Simulation summary

Task: estimate the HSE06 result for Al on Si's site next to Al on Si's site in diamond cubic Si (Fd-3m) (charge -1, spin 1/2, about D3d symmetry, nucleus: Si with 4 Si at 2.35 to 2.36 Å, 7.59 Å from the atom with the most spin, mean of 6 alike) (remark: the isotropic part lacks core polarization).
Answer: ²⁹Si a$_{iso}$ -2.55 MHz and A$_{dip}$(²⁹Si) (A∥ = A$_{iso}$ + 2A_dip) -0.80 MHz

Q: What does PBEsol on HSE06 geometries give for the Nb$_\text{Si}$ defect in α-quartz silicon dioxide (charge -1, spin 1, about C2 symmetry, nucleus: Si with 4 O at 1.58 to 1.63 Å, 3.17 Å from the atom with the most spin, mean of 2 alike) (remark: the isotropic part lacks core polarization)?
A: The ²⁹Si a$_{iso}$ is -7.44 MHz and the A$_{dip}$(²⁹Si) (A∥ = A$_{iso}$ + 2A_dip) is -0.84 MHz.

Task: estimate the PBEsol on HSE06 geometries result for the Fe$_\text{i}$ defect in beta-silicon nitride (charge +1, spin 3/2, about S6 symmetry, nucleus: Si with 4 N at 1.72 to 1.76 Å, 3.47 Å from the atom with the most spin, mean of 6 alike) (remark: the isotropic part lacks core polarization).
Answer: ²⁹Si a$_{iso}$ 1.25 MHz and A$_{dip}$(²⁹Si) (A∥ = A$_{iso}$ + 2A_dip) -0.35 MHz

Q: What does PBEsol on HSE06 geometries give for Si on C's site next to interstitial H in 4H-SiC (P63mc) (4H polytype, charge 0, spin 1/2, on the hexagonal site of C, about Cs symmetry, nucleus: Si with 3 C at 1.85 to 1.88 Å and 1 Si at 2.19 Å, 3.81 Å from the atom with the most spin) (remark: this charge is never the stable one; the isotropic part lacks core polarization)?
A: The ²⁹Si a$_{iso}$ is -122 MHz and the A$_{dip}$(²⁹Si) (A∥ = A$_{iso}$ + 2A_dip) is -21.1 MHz.

Task: estimate the r2SCAN on HSE06 geometries result for the B$_\text{Si}$ defect in zircon-type hafnium orthosilicate (charge +1, spin 1, about C2v symmetry, nucleus: Si with 4 O at 1.62 to 1.63 Å, 3.53 Å from the atom with the most spin, mean of 2 alike) (remark: a lower, rearranged state exists; the isotropic part lacks core polarization).
Answer: ²⁹Si a$_{iso}$ 0.95 MHz and A$_{dip}$(²⁹Si) (A∥ = A$_{iso}$ + 2A_dip) -0.24 MHz

Q: What does HSE06 give for the V$_\text{Si}$ defect in zinc-blende Si$_{0.5}$Ge$_{0.5}$ (F-43m, cubic) (an ordered alloy, charge +1, spin 1/2, about C3v symmetry, nucleus: Si with 4 Ge at 2.40 Å, 4.68 Å from the atom with the most spin, mean of 3 alike) (remark: sensitive to the k-mesh; the isotropic part lacks core polarization)?
A: The ²⁹Si a$_{iso}$ is 2.95 MHz and the A$_{dip}$(²⁹Si) (A∥ = A$_{iso}$ + 2A_dip) is -0.30 MHz.

Q: What does DD-PBE0 on HSE06 geometries give for the V$_\text{Si}$–V$_\text{O}$ center in sinoite (disilicon dinitride oxide) (charge -3, spin 1/2, about C1 symmetry, nucleus: Si with 3 N at 1.74 to 1.76 Å, with the most spin) (remark: the isotropic part lacks core polarization)?
A: The ²⁹Si a$_{iso}$ is -1121 MHz and the A$_{dip}$(²⁹Si) (A∥ = A$_{iso}$ + 2A_dip) is -63.1 MHz.